r2SCAN run on IrNi3Si2 (space group Pmc21), neutral Si vacancy (next to 1 Ir and 8 Ni), 24-atom cell, from the pure elements finished: ΔE_f = 3.30 eV
HSE12s run on BaNb6ZnO9 (space group Cm), close pair finished: DOS within ~0.4 eV of E_F = 0.155 states/eV per atom
HSE06 run on trirutile WV₂O₆, (0 0 1) face, film 17.2 angstroms in thickness (remark: doubtful: the cells may differ in a second way, such as a distortion that only some of them made, so their differences needn't come from the stated change) finished: calculated band gap = 0.35 eV
MACE-MPA-0 (machine-learned potential) run on YNiSiN (space group P4/nmm), (1 0 0) face, film 3.6 angstroms in thickness finished: surface energy σ = 1.44 J m⁻²